Simulation summary

## orthorhombic Ca₅In₂As₆ (Pbam)
Boltzmann equation in r²SCAN+rVV10 results
ratio of coherence conductivity κ_c to total lattice thermal conductivity κ_L at 300 K (BTE with the r2SCAN functional): 10.34 %
lattice thermal conductivity anisotropy ratio κ_max/κ_min at 300 K (BTE, r2SCAN): 1.87
lowest directional κ_L at 300 K (r2SCAN, phonon BTE): 1.66 W/m-K
mean relative phonon linewidth at 300 K (BTE, r2SCAN): 1.70 %
r²SCAN+rVV10 κ_l,avg at T = 300 K: 2.17 W/m-K

## triclinic La₄Se₇S (P1)
Boltzmann equation in r²SCAN results
ratio of coherence conductivity κ_c to total lattice thermal conductivity κ_L at 300 K (BTE with the r2SCAN functional): 9.76 %
lattice thermal conductivity anisotropy ratio κ_max/κ_min at 300 K (BTE, r2SCAN): 1.17
lattice thermal conductivity along the least conductive direction at 300 K (r2SCAN): 1.69 W/m-K
mean relative phonon linewidth at 300 K (BTE, r2SCAN): 1.72 %
orientation-averaged phonon thermal conductivity at 300 K from r²SCAN Boltzmann transport calculations: 1.86 W/m-K

## rhombohedral LiGe₃SbTe₅ (R3m)
Boltzmann equation in r²SCAN+rVV10 results
ratio of coherence conductivity κ_c to total lattice thermal conductivity κ_L at 300 K (BTE with the r2SCAN functional): 24.08 %
lattice thermal conductivity anisotropy ratio κ_max/κ_min at 300 K (BTE, r2SCAN): 2.63
lowest directional κ_L at 300 K (r2SCAN, phonon BTE): 0.48 W/m-K
mean relative phonon linewidth at 300 K (BTE, r2SCAN): 5.69 %
r²SCAN+rVV10 κ_l,avg at T = 300 K: 0.997 W/m-K

## hexagonal BaGe₃O₄ (P6̄2c)
Boltzmann equation in r²SCAN results
ratio of coherence conductivity κ_c to total lattice thermal conductivity κ_L at 300 K (BTE with the r2SCAN functional): 4.18 %
lattice thermal conductivity anisotropy ratio κ_max/κ_min at 300 K (BTE, r2SCAN): 4.61
lattice thermal conductivity along the least conductive direction at 300 K (r2SCAN): 2.82 W/m-K
mean relative phonon linewidth at 300 K (BTE, r2SCAN): 2.43 %
orientation-averaged phonon thermal conductivity at 300 K from r²SCAN Boltzmann transport calculations: 6.21 W/m-K

## spinel CdAl₂O₄ (Fd3̄m)
Boltzmann equation in r²SCAN results
ratio of coherence conductivity κ_c to total lattice thermal conductivity κ_L at 300 K (BTE with the r2SCAN functional): 7.00 %
lattice thermal conductivity anisotropy ratio κ_max/κ_min at 300 K (BTE, r2SCAN): 1.00
lowest directional κ_L at 300 K (r2SCAN, phonon BTE): 11.28 W/m-K
mean relative phonon linewidth at 300 K (BTE, r2SCAN): 1.80 %
average lattice thermal conductivity at 300 K (r2SCAN): 11.3 W/m-K

## orthorhombic SrCd₃O₄ (Imm2)
Boltzmann equation in r²SCAN results
ratio of coherence conductivity κ_c to total lattice thermal conductivity κ_L at 300 K (BTE with the r2SCAN functional): 7.17 %
lattice thermal conductivity anisotropy ratio κ_max/κ_min at 300 K (BTE, r2SCAN): 2.44
lowest directional κ_L at 300 K (r2SCAN, phonon BTE): 3.43 W/m-K
mean relative phonon linewidth at 300 K (BTE, r2SCAN): 6.58 %
average lattice thermal conductivity at 300 K (r2SCAN): 5.23 W/m-K

## cubic Mg₃ZnSe₄ (P4̄3m)
Boltzmann equation in r²SCAN+rVV10 results
ratio of coherence conductivity κ_c to total lattice thermal conductivity κ_L at 300 K (BTE with the r2SCAN functional): 1.02 %
lattice thermal conductivity anisotropy ratio κ_max/κ_min at 300 K (BTE, r2SCAN): 1.00
κ_lat along the lowest-conductivity axis (T = 300 K, r2SCAN+rVV10): 15.57 W/m-K
mean relative phonon linewidth at 300 K (BTE, r2SCAN): 0.72 %
orientation-averaged phonon thermal conductivity at 300 K from r²SCAN Boltzmann transport calculations: 15.57 W/m-K

## matlockite-type SrClF (P4/nmm)
Boltzmann equation in r²SCAN results
ratio of coherence conductivity κ_c to total lattice thermal conductivity κ_L at 300 K (BTE with the r2SCAN functional): 4.65 %
lattice thermal conductivity anisotropy ratio κ_max/κ_min at 300 K (BTE, r2SCAN): 1.86
lowest directional κ_L at 300 K (r2SCAN, phonon BTE): 2.08 W/m-K
mean relative phonon linewidth at 300 K (BTE, r2SCAN): 2.29 %
average lattice thermal conductivity at 300 K (r2SCAN): 3.28 W/m-K

## tetragonal Li₂HgGeO₄ (I4̄2m)
Boltzmann equation in r²SCAN+rVV10 results
ratio of coherence conductivity κ_c to total lattice thermal conductivity κ_L at 300 K (BTE with the r2SCAN functional): 6.83 %
lattice thermal conductivity anisotropy ratio κ_max/κ_min at 300 K (BTE, r2SCAN): 1.30
lowest directional κ_L at 300 K (r2SCAN, phonon BTE): 3.53 W/m-K
mean relative phonon linewidth at 300 K (BTE, r2SCAN): 3.44 %
orientation-averaged phonon thermal conductivity at 300 K from r²SCAN Boltzmann transport calculations: 4.25 W/m-K

## orthorhombic Ca₂HfO₄ (Pbam)
Boltzmann equation in r²SCAN results
ratio of coherence conductivity κ_c to total lattice thermal conductivity κ_L at 300 K (BTE with the r2SCAN functional): 4.24 %
lattice thermal conductivity anisotropy ratio κ_max/κ_min at 300 K (BTE, r2SCAN): 2.43
lattice thermal conductivity along the least conductive direction at 300 K (r2SCAN): 6.10 W/m-K
mean relative phonon linewidth at 300 K (BTE, r2SCAN): 1.88 %
orientation-averaged phonon thermal conductivity at 300 K from r²SCAN Boltzmann transport calculations: 9.20 W/m-K

## orthorhombic CdBeS₂ (Pna2₁)
Boltzmann equation in r²SCAN results
ratio of coherence conductivity κ_c to total lattice thermal conductivity κ_L at 300 K (BTE with the r2SCAN functional): 1.97 %
lattice thermal conductivity anisotropy ratio κ_max/κ_min at 300 K (BTE, r2SCAN): 1.20
lowest directional κ_L at 300 K (r2SCAN, phonon BTE): 6.98 W/m-K
mean relative phonon linewidth at 300 K (BTE, r2SCAN): 1.19 %
average lattice thermal conductivity at 300 K (r2SCAN): 7.67 W/m-K

## orthorhombic perovskite BaHfS₃
Boltzmann equation in r²SCAN+rVV10 results
ratio of coherence conductivity κ_c to total lattice thermal conductivity κ_L at 300 K (BTE with the r2SCAN functional): 17.16 %
lattice thermal conductivity anisotropy ratio κ_max/κ_min at 300 K (BTE, r2SCAN): 1.14
lowest directional κ_L at 300 K (r2SCAN, phonon BTE): 1.72 W/m-K
mean relative phonon linewidth at 300 K (BTE, r2SCAN): 3.66 %
r²SCAN+rVV10 κ_l,avg at T = 300 K: 1.9 W/m-K

## rhombohedral Zn₃Ga₂O₆ (R3m)
Boltzmann equation in r²SCAN results
ratio of coherence conductivity κ_c to total lattice thermal conductivity κ_L at 300 K (BTE with the r2SCAN functional): 3.00 %
lattice thermal conductivity anisotropy ratio κ_max/κ_min at 300 K (BTE, r2SCAN): 1.18
lowest directional κ_L at 300 K (r2SCAN, phonon BTE): 9.31 W/m-K
mean relative phonon linewidth at 300 K (BTE, r2SCAN): 2.80 %
orientation-averaged phonon thermal conductivity at 300 K from r²SCAN Boltzmann transport calculations: 10.44 W/m-K
r2SCAN orientationally averaged lattice thermal conductivity κ_lat for 20 nm grains at 300 K: 4.42 W/m-K

## tetragonal Be₅Te₃Se₂ (I4̄m2)
Boltzmann equation in r²SCAN results
ratio of coherence conductivity κ_c to total lattice thermal conductivity κ_L at 300 K (BTE with the r2SCAN functional): 0.26 %
lattice thermal conductivity anisotropy ratio κ_max/κ_min at 300 K (BTE, r2SCAN): 1.87
lowest directional κ_L at 300 K (r2SCAN, phonon BTE): 22.34 W/m-K
mean relative phonon linewidth at 300 K (BTE, r2SCAN): 0.35 %
average lattice thermal conductivity at 300 K (r2SCAN): 35.2 W/m-K

## Mg2CdTeSe2 (Cmc21)
Boltzmann equation in r²SCAN+rVV10 results
ratio of coherence conductivity κ_c to total lattice thermal conductivity κ_L at 300 K (BTE with the r2SCAN functional): 2.10 %
lattice thermal conductivity anisotropy ratio κ_max/κ_min at 300 K (BTE, r2SCAN): 1.29
κ_lat along the lowest-conductivity axis (T = 300 K, r2SCAN+rVV10): 3.89 W/m-K
mean relative phonon linewidth at 300 K (BTE, r2SCAN): 1.21 %
orientation-averaged phonon thermal conductivity at 300 K from r²SCAN Boltzmann transport calculations: 4.40 W/m-K

## monoclinic PbCu₂CdSeS₃ (Cm)
Boltzmann equation in r²SCAN results
ratio of coherence conductivity κ_c to total lattice thermal conductivity κ_L at 300 K (BTE with the r2SCAN functional): 2.47 %
mean relative phonon linewidth at 300 K (BTE, r2SCAN): 2.60 %